{"compound": "hafnon (HfSiO4)", "system": "As incorporated on the Hf sublattice (AsHf)", "method": "DD-RSH-CAM", "remark": "this method missed its lab check", "(-/2-) charge transition level above the VBM [eV]": 7.21, "(-/2-) charge transition level below the CBM [eV]": 1.66, "(2-/3-) charge transition level above the VBM [eV]": 7.74, "(2-/3-) charge transition level below the CBM [eV]": 1.12}
{"compound": "α-quartz SiO2", "space_group": "P3221", "system": "C incorporated on the Si sublattice paired with Cu in an interstitial position (C_Si–Cu_i), ground-state structure at each charge state q", "method": "hybrid DFT (HSE06)", "remark": "not checked against measurements", "(2+/+) charge transition level above the VBM [eV]": 2.05, "d(ET − EV)/dp, +2/+1 level [meV/GPa]": -96, "d[EC − ε(+2/+1)]/dP [meV/GPa]": 201}
{"compound": "bixbyite In2O3", "space_group": "Ia-3", "system": "Ti incorporated on the In sublattice paired with an O interstitial (Ti_In–O_i), ground-state structure at each charge state q", "method": "hybrid DFT (HSE06)", "remark": "not checked against measurements", "(2+/+) charge transition level above the VBM [eV]": 0.49, "d(ET − EV)/dp, +2/+1 level [meV/GPa]": -24, "d[EC − ε(+2/+1)]/dP [meV/GPa]": 61}
{"compound": "In-site Be in free-standing InSe single layer", "method": "rev-vdW-DF2", "remark": "such values missed their lab check", "(+/0) charge transition level above the VBM [eV]": 0.56, "(+/0) charge transition level below the CBM [eV]": 0.90, "(+1/0) charge transition level relative to the vacuum level [eV]": -5.60, "(0/-) charge transition level above the VBM [eV]": 0.85, "(0/-) charge transition level below the CBM [eV]": 0.61, "(0/-1) charge transition level relative to the vacuum level [eV]": -5.31}
{"compound": "monoclinic As2Se3", "space_group": "P21/c", "system": "B incorporated on the As sublattice (BAs), occupying 4e with 3 Se neighbours at an average 2.42 Å", "method": "DD-RSH-CAM", "remark": "a charge may not be stable; a lower state may be missing", "(0/2-) charge transition level above the VBM [eV]": 2.11, "(0/2-) charge transition level below the CBM [eV]": 0.07}
{"compound": "interstitially incorporated Rh in amorphous SiO2", "system": "mean over the most stable site of each cell", "method": "DD-PBE0 on r2SCAN geometries", "remark": "not checked against measurements; a learned potential made the glass", "(3+/2+) charge transition level above the VBM [eV]": 0.84, "(2+/+) charge transition level above the VBM [eV]": 3.14, "(+/0) charge transition level above the VBM [eV]": 6.81, "(0/-) charge transition level above the VBM [eV]": 7.79}
{"compound": "sinoite (Si2N2O)", "system": "vacancy on the O sublattice (VO), total magnetic moment 0 μB for q = +2 and 1 μB for q = +1", "method": "hybrid DFT (HSE06)", "remark": "one charge is never the lowest (negative U)", "(2+/+) charge transition level above the VBM [eV]": 1.67, "(2+/+) charge transition level below the CBM [eV]": 4.92}
{"compound": "beta-Si3N4", "system": "Rh in an interstitial position (Rh_i), total magnetic moment 1 μB for q = 0 and 0 μB for q = -1", "method": "DD-r2SCAN", "(0/-) charge transition level above the VBM [eV]": 4.67, "(0/-) charge transition level below the CBM [eV]": 2.28}
{"compound": "rutile SnO2", "space_group": "P42/mnm", "system": "Cu in an interstitial position (Cu_i)", "method": "r2SCAN with HSE06 band edges + a hydrogenic model with r2SCAN's band mass", "remark": "a lower state may be missing; less sure for a partly filled d or f shell; the host's gap may be too narrow", "(+/0) charge transition level above the VBM [eV]": 2.83, "(+/0) charge transition level below the CBM [eV]": 0.02}
{"compound": "lead atom replacing sulfur in a free-standing 2H-WS2 monolayer", "method": "hybrid DFT (HSE06)", "remark": "such values missed their lab check", "(2+/+) charge transition level above the VBM [eV]": -0.51, "(2+/+) charge transition level below the CBM [eV]": 2.87, "(+2/+1) charge transition level relative to the vacuum level [eV]": -6.62, "(+/0) charge transition level above the VBM [eV]": 0.48, "(+/0) charge transition level below the CBM [eV]": 1.88, "(+1/0) charge transition level relative to the vacuum level [eV]": -5.63}
{"compound": "tetragonal PbTiO3", "space_group": "P4mm", "system": "interstitial Ta", "method": "G0W0 from r2SCAN + r2SCAN relaxation energies", "remark": "a lower state may be missing; spin-orbit coupling matters here, and is left out; less sure for a partly filled d or f shell; an unsure finite-size correction; the host's gap is unsure; the guest may have taken a host atom's site; not converged with the cell's size; not checked against measurements", "(5+/4+) charge transition level above the VBM [eV]": 2.36}
{"compound": "cubic C", "space_group": "Fd-3m", "system": "Ti in an interstitial position (Ti_i)", "method": "r2SCAN with HSE06 band edges", "remark": "a lower state may be missing; not converged with the cell's size; less sure for a partly filled d or f shell; an unsure finite-size correction; the host's gap may be too narrow", "(2+/+) charge transition level above the VBM [eV]": 0.58, "(2+/+) charge transition level below the CBM [eV]": 4.71}
{"compound": "HfZrO4", "space_group": "Pc", "system": "vacancy of O, on the O site with 2 Hf + 1 Zr neighbours at a mean 2.11 Å, net spin 0 μB at charge +2 and 1 μB at charge +1", "method": "DFT (r2SCAN)", "remark": "this method missed its lab check", "(2+/+) charge transition level above the VBM [eV]": 2.95, "(2+/+) charge transition level below the CBM [eV]": 1.51}
{"compound": "orthorhombic GeAsSe", "space_group": "Pnna", "system": "I incorporated on the Se sublattice (ISe)", "method": "DD-RSH-CAM", "remark": "this method missed its lab check", "(+/-) charge transition level above the VBM [eV]": 1.73, "(+/-) charge transition level below the CBM [eV]": 0.76}
{"compound": "ferroelectric LiTaO3", "system": "Si incorporated on the O sublattice (SiO)", "method": "r2SCAN with HSE06 band edges", "remark": "an unsure finite-size correction; the host's gap is unsure", "(6+/4+) charge transition level above the VBM [eV]": 3.91, "(6+/4+) charge transition level below the CBM [eV]": 1.53}
{"compound": "diamond-cubic Ge", "space_group": "Fd-3m", "system": "vacancy of Ge next to interstitial H, net spin 1 μB at charge -2 and 0 μB at charge -3", "method": "hybrid DFT (HSE06)", "remark": "less sure for a partly filled level", "(2-/3-) charge transition level above the VBM [eV]": 0.60, "(2-/3-) charge transition level below the CBM [eV]": 0.20}